Computed values

Compound, Space group, System, Method, Result
Rb4P2S6, P21/c, -, r2SCAN+rVV10, density 2.78 g/cm³; energy above competing phases -27 meV/atom; cohesive energy 3.53 eV/atom
NiO6Sr4, "R-3c, No. 167", -, r²SCAN, bulk modulus 102 GPa
(0001)-oriented BeGa2O4 surface, "R-3, No. 148", -, r²SCAN, ionization potential 6.8 eV
beryllium silicon nitride (BeSiN2), "Pna21, No. 33", -, G₀W₀@r2SCAN, computed least direct gap by G0W0 with spin-orbit coupling 7.75 eV; computed excess of the least direct gap over the band gap by G0W0 with spin-orbit coupling 0.18 eV
(001)-oriented AlGa2V surface, "I-4m2, No. 119", -, r2SCAN+rVV10, surface energy 2.0 J/m²
CdMg2O3, "P-3m1, No. 164", -, "r2SCAN+rVV10, averaged at 300 K", mean hole mass 1.88 mₑ
titanium dioxide(B), "C2/m, No. 12", -, r²SCAN, net moment 0.0 μB per atom
As6O25Sn5, "R-3, No. 148", "neutral missing oxygen atom (v_O), oxygen chemical potential at its upper limit", r²SCAN, defect formation energy 1.8 eV